Simulation summary

PBE0-D3(BJ)//ωB97X-D3(BJ) gives the gas-phase dissociation Zr(MeCp)2Me(OMe) → Zr(MeCp)2(OMe) + CH3 (remark: not checked against measurements) a bond cleavage energy at 0 K of 2.41 eV.